Simulation summary

[transition-state theory on r2SCAN+rVV10] clean (100) surface of TiN, reaction Ru(tmm)(CO)3 → Ru(tmm)(CO)2* + CO* (Ru(tmm)(CO)3 = tricarbonyl(trimethylenemethane)ruthenium) at a full inhibitor layer of phenol (bound by phenol → C6H5O* + ½ H2; 5.6 per nm²), 1.78 nm² cell, gas at 10 Pa (remark: not checked against measurements; a surface atom is drawn up, over an unknown barrier; from a constrained structure, not a true saddle; with estimated vibrations): Arrhenius activation energy of the reaction from the adsorbed state (250 °C) = 5.98 eV, log10 of the prefactor of the reaction from the adsorbed state in s⁻¹ (250 °C) = 11.3, log10 of the rate constant of the reaction from the adsorbed state in s⁻¹ (250 °C) = -46.3, log10 of the reaction probability per collision (250 °C) = -61.0
[transition-state theory on rev-vdW-DF2//r2SCAN+rVV10] amorphous SiO2 with 4.1×10¹⁴ OH/cm², reaction O-H* + HfCl4 → O-HfCl3* + HCl at a full inhibitor layer of (dimethylamino)dimethyl(3,3,3-trifluoropropyl)silane (bound by SiMe2(C2H4CF3)(NMe2) + H* → SiC5H10F3* + C2H7N; 2.1 per nm²), less one molecule per cell,, 1.45 nm² cell, gas at 10 Pa (remark: not checked against measurements; one patch of a glass that a learned potential made; the slab has a lower form; with estimated vibrations): Arrhenius activation energy of the reaction from the adsorbed state (250 °C) = 0.52 eV, log10 of the rate constant of the reaction from the adsorbed state in s⁻¹ (250 °C) = 8.1, log10 of the reverse rate constant in s⁻¹ (250 °C) = 9.9, Arrhenius activation energy of desorption of the gaseous product (250 °C) = 0.27 eV, log10 of the rate constant of desorption of the gaseous product in s⁻¹ (250 °C) = 13.0, log10 of the reaction probability per collision (250 °C) = -2.7
[transition-state theory on r2SCAN+rVV10] Si(100)-(2×1):OH,H (one pair per dimer, OH confined to one side of the dimer row), reaction O-[C3H9Si]* + HfCl4 → O-HfCl3* + [C3H9Si]Cl at a full inhibitor layer of (dimethylamino)trimethylsilane (bound by SiMe3(NMe2) + H* → SiC3H9* + C2H7N; 3.4 per nm²), 1.18 nm² cell, gas at 10 Pa (remark: not checked against measurements; from a constrained structure, not a true saddle; with estimated vibrations): Arrhenius activation energy of the reaction from the adsorbed state (250 °C) = 3.29 eV, log10 of the prefactor of the reaction from the adsorbed state in s⁻¹ (250 °C) = 11.4, log10 of the rate constant of the reaction from the adsorbed state in s⁻¹ (250 °C) = -20.3, log10 of the reaction probability per collision (250 °C) = -34.9
[transition-state theory on rev-vdW-DF2//r2SCAN+rVV10] amorphous HfO2 with 6.7×10¹⁴ OH/cm², reaction O-H* + Y(MeCp)3 → O-Y(MeCp)2* + MeCpH (Y(MeCp)3 = tris(methylcyclopentadienyl)yttrium), 1.19 nm² cell, gas at 10 Pa (remark: this method missed its lab check on sticking probabilities; a lower path may exist; crowded by its periodic images; one patch of a glass that a learned potential made): Arrhenius activation energy of the reaction from the adsorbed state (250 °C) = 0.36 eV, log10 of the rate constant of the reaction from the adsorbed state in s⁻¹ (250 °C) = 9.1